Simulation summary

Ni3Si in Pm-3m ((001) top surface, current in that plane and perpendicular to [100], single crystal with fully diffuse surfaces) was studied in r2SCAN + a Boltzmann size-effect model (remark: not checked against measurements; its bulk resistivity comes from a calculation that missed its lab check), where its ρ(295 K) of a square wire, w = h = 5 nm equals 72.0 μΩ-cm, its ρ(295 K) of a square wire, w = h = 10 nm equals 54.3 μΩ-cm and its ρ(295 K) of a square wire, w = h = 20 nm equals 44.9 μΩ-cm. Within HSE06 hybrid DFT, Hᵢ in β-trisilicon tetranitride (net spin moment: 1 μB for charge 0, 0 μB for charge -1, metastable defect configuration for charge 0) (remark: one charge is never the lowest (negative U); from an extrapolated curve; such barriers missed their lab check, and real ones can be far lower) is found to have a classical barrier for hole capture at charge state -1 (configuration-coordinate diagram) of 0.08 eV. The Hᵢ-Hᵢ associate in hafnon (hafnium(IV) silicate) (q = 0, point group C2) was studied in r2SCAN meta-GGA, where its bond length r(H–H) in the defect center equals 0.730 angstrom and its total magnetic moment (spin contribution) equals 0 Bohr magnetons. Within optB88-vdW//rev-vdW-DF2, BPt₂ in P6₃/mmc (remark: not checked against measurements) is found to have a ΔfG at T = 200 °C within the harmonic approximation of -0.183 eV per atom, a ΔfG at T = 300 °C within the harmonic approximation of -0.189 eV per atom and a ΔfG at T = 400 °C within the harmonic approximation of -0.194 eV per atom. Within transition-state theory on optB88-vdW//r2SCAN+rVV10, the reaction C3H9OSi* + H2O → C3H10OSi + OH* at a full inhibitor layer of hexamethyldisilazane (bound by SiMe3(NHSiMe3) + H* → SiC3H9* + SiC3H11N; 2.5 per nm²) on a-HfO₂ with an OH site density of 6.7 sites/nm² (1.19 nm² supercell, gas pressure 10 Pa) (remark: r2SCAN+rVV10 missed its lab check on layers' densities and losses; one patch of a glass that a learned potential made) is found to have a log10(net TOF / s⁻¹) at 150 °C, without competing reactions of -0.8, a log10(net TOF / s⁻¹) at 250 °C, without competing reactions of -0.5, a log10(net TOF / s⁻¹) at 350 °C, without competing reactions of -0.4 and a log10(net TOF / s⁻¹) at 450 °C, without competing reactions of -0.2. The reaction MoO2Cl2 → MoO2Cl* + Cl* at a full inhibitor layer of (dimethylamino)trimethylsilane (bound by SiMe3(NMe2) → SiC5H14N* + ½ H2; 2.0 per nm²) on clean Co(0001) surface (1.47 nm² supercell) was studied in optB88-vdW//r2SCAN+rVV10 (remark: not checked against measurements), where its ΔE_rxn (separated reactants → adsorbed products) equals -2.80 eV. Within ωB97M-V//r2SCAN+rVV10 with a CCSD(T) cluster correction, the reaction O-AlEt2* → O-AlHEt* + CH2=CH2 (β-hydride elimination; following O-H* + AlEt3 → O-AlEt2* + C2H6; the grafted Al is bonded to one O and one OH of the surface) on α-cristobalite SiO2(101) with 4.9 single silanols per nm² (1.63 nm² cell) (remark: not checked against measurements) is found to have a reaction barrier of 2.24 eV and an Eb,rev referenced to the adsorbed products of 0.79 eV. the gas-phase dissociative electron attachment e⁻ + SiH3(NMe2) → SiH3 + NMe2⁻ was studied in ωB97M-V//ωB97X-D3(BJ) (remark: not checked against measurements), where its thermochemical onset at 0 K equals 3.37 eV. the gas-phase dissociative ionization e⁻ + AlMe(SH) → Al(SH) + CH3⁺ + 2 e⁻ was studied in B2GP-PLYP-D3(BJ)//ωB97X-D3(BJ) (remark: not checked against measurements), where its thermochemical onset at 0 K equals 11.46 eV. Within binary-encounter-Bethe (BEB) theory on Hartree-Fock orbitals with an ωB97M-V threshold, gaseous AlOCl2 (name: dichlorooxoaluminium) (remark: not checked against measurements) is found to have a σ_max (total electron-impact ionization) of 9.33 Å² and an electron impact energy at maximum σ_ion of 76 eV. Within r2SCAN meta-GGA, an O atom (neighbours Ga at 1.79 Å (which has 4 O), Ga at 1.82 Å (5 O); 3.53 Å from the defect) at an O vacancy holding one H (charge -1; as H on metal; the missing O was bonded to 2 Ga and 2 Zn; nearest metals Ga at 1.1 Å, Ga at 1.7 Å, Zn at 2.5 Å, Ga at 3.2 Å and Zn at 3.4 Å) in a-Ga-Zn-O (cation ratio Ga:Zn = 2:1) (remark: not checked against measurements; a learned potential made the glass; metals trap two of the electrons, and in HSE06 such forms are almost never as stable as charge +1; includes a lasting rearrangement of the glass; without the cell's charged background, about 0.2 eV higher per unit of positive charge; with the core hole its sign may differ) is found to have a ΔEB(O 1s, initial state) with respect to the pristine-film O average of -0.98 eV and an O 1s binding energy shift in the initial-state approximation, relative to the same atom without the defect of -0.75 eV. Within scalar-relativistic Hartree-Fock, an isolated pair of neutral Ne and Hg atoms (lowest electronic state found, relative to the separate atoms) (remark: not checked against measurements) is found to have an interaction energy at a separation of 1.2 Å of 44.53 eV, an interaction energy at a separation of 1.3 Å of 29.56 eV, an interaction energy at a separation of 1.4 Å of 19.57 eV, an interaction energy at a separation of 1.5 Å of 13.12 eV, an interaction energy at a separation of 1.6 Å of 8.923 eV and an interaction energy at a separation of 1.8 Å of 4.322 eV. Within r2SCAN+rVV10//PBE0-D3(BJ), the gas-phase reaction RuO4 → RuO3 + O (remark: not checked against measurements) is found to have a reaction enthalpy at 298 K of 457.7 kJ mol⁻¹. Within DFT (PBEsol), the band of the bend of SiH bonded to two Cl and Ge (the lower in wavenumber of 2 such; one mode per cell) at the reacting site after the step SiH2Cl2(g) → SiHCl2* + H* (at two bonded surface atoms (bare Ge and bare Ge)) on otherwise H-covered Ge(110) (1.4 nm² cell) (remark: the product may have lower forms) is found to have a harmonic frequency of 695 1/cm. Migration of the Ni vacancy in NiAl (nickel monoaluminide) in Pm-3m (self-diffusion) was studied in r2SCAN meta-GGA (remark: not checked against measurements; an upper bound; activation energies built on it missed their lab check), where its Em (3D) equals 2.82 eV. the InCl₃···SiH₃N(CH₃)₂ reactant complex on the gas-phase ligand-exchange pathway to In(N(CH₃)₂)Cl₂ + SiH₃Cl (total electron spin 0) was studied in ωB97M-V//ωB97X-D3(BJ) (remark: not checked against measurements), where its H − H(separated reactants) at 298 K equals -124.8 kJ mol⁻¹. Within LAK on r2SCAN geometries, an O atom (bonded to 2 Ga and 1 Zn at 1.84 to 2.06 Å) in a-Ga-Zn-O (cation ratio Ga:Zn = 1:1) (quenched sample no. 2, free of defects) (remark: such values missed their lab check; a learned potential made the glass) is found to have a nuclear quadrupole coupling constant C_Q of ¹⁷O of -2.87 MHz. The band of the twist of CH2 bonded to two C (one mode per cell) at the reacting site after the step Si-H* + Si(nPr)(OMe)3 → Si-Si(nPr)(OMe)2* + MeOH on Si(100)-(2×1), with one H on each dimer atom (1.2 nm² cell) was studied in r2SCAN+rVV10 (remark: not checked against measurements; this method's intensities are noisy on Si and Ge, and weak ones by twofold or more; the product may have lower forms), where its IR intensity per cell with the field normal to the surface equals 0.0 km/mol. Within B2GP-PLYP-D3(BJ)//ωB97X-D3(BJ), the gas-phase dissociation As(tBu)Cl2 → As(tBu)Cl + Cl (remark: not checked against measurements) is found to have a 0 K bond dissociation energy of 3.31 eV. Brittle cleavage parallel to the (100) crystallographic plane of MgO (magnesium monoxide) in Fm-3m (cleaved between atomic layers 2.10 Å apart, each surface terminated by both Mg and O) was studied in r2SCAN+rVV10 on r2SCAN geometries (remark: not checked against measurements), where its Griffith work of fracture after relaxation in a 1×1 in-plane cell (both fracture surfaces together) equals 2.58 J/m^2, its sum of the unrelaxed surface energies of the two cleavage faces (γ1 + γ2) equals 2.62 J/m^2 and its maximum traction under rigid separation (estimated at the r2SCAN peak-traction opening) equals 21.0 GPa. Within ωB97M-V//ωB97X-D3(BJ), gaseous Ti(C5Me5) (name: (pentamethylcyclopentadienyl)titanium) (remark: the doublet is spin-contaminated, so the true gap may differ much; a ground state's spin is unsure) is found to have an electronic spin-state splitting E_doublet − E_quartet of 0.03 eV. Within RPBE, a single copper atom on the (111) face of rhodium (remark: the same calculation in r2SCAN+rVV10 missed its lab check on barriers) is found to have a lowest hopping diffusion barrier of 0.101 eV. Within harmonic transition-state theory on optB88-vdW//rev-vdW-DF2, the reaction H2* + F* → HF* + H* on Si-terminated MnP-type RhSi(011) (axes b < a < c) (remark: the same calculation in rev-vdW-DF2 missed its lab check on barriers; a lower path, on which other bonds change too, may exist) is found to have a 200 °C forward rate constant per site at unit coverages, log10(k/s⁻¹) of -7.0, a 300 °C forward rate constant per site at unit coverages, log10(k/s⁻¹) of -4.2, a 400 °C forward rate constant per site at unit coverages, log10(k/s⁻¹) of -2.2 and a base-10 logarithm of the per-site reverse rate constant in s⁻¹ at 300 °C and unit coverages of 7.8. Within LC-ωPBE-D3(BJ)/SMD//B3LYP-D4, the aqueous cleavage of the Si-O bond of Si(OH)F2-OSiH3 (a cluster model of SiO2) by HO2⁻ (keeping its O-O bond) (3 further explicit waters, etchant at 1 mol/L, associative path) (remark: this method missed its lab check) is found to have a ΔG(INT3, adduct) vs. separated reactants at 25 °C of 15.1 kJ mol⁻¹, a fourth transition-state free energy with respect to infinitely separated reactants (silicon–oxygen bond cleavage, 25 °C) of 17.6 kJ mol⁻¹ and a Gibbs free energy of the product complex relative to the separated reactants at 25 °C of -25.6 kJ mol⁻¹.